Computed values

Within r²SCAN, Zr<sub>2</sub>Si<sub>2</sub>AsTe (P4/nmm) is found to have a magnetic moment per atom of 0.00 μ_B/atom.
Within HSE06+D3, Ca<sub>5</sub>SnS<sub>6</sub> (P-3m1) is found to have a magnetic moment per atom of 0.00 μ_B/atom.
Ba<sub>3</sub>Si<sub>4</sub>Te (I4/mcm) was studied in r²SCAN, where its magnetic moment per atom equals 0.00 μ_B/atom.
Co<sub>9</sub>S<sub>4</sub> (I4/m) was studied in r²SCAN, where its magnetic moment per atom equals 0.00 μ_B/atom.
KCu<sub>2</sub>BS<sub>3</sub> (Pnma) was studied in HSE06+D3, where its magnetic moment per atom equals 0.00 μ_B/atom.
Y<sub>2</sub>PdGa (Imma) was studied in r²SCAN, where its magnetic moment per atom equals 0.00 μ_B/atom.
Within r²SCAN, LaPrSn<sub>6</sub> (P4/mmm) (remark: 4f moments left out) is found to have a magnetic moment per atom of 0.00 μ_B/atom.
Within r²SCAN, anti-Ruddlesden–Popper Ca4As2O (I4/mmm) is found to have a magnetic moment per atom of 0.00 μ_B/atom.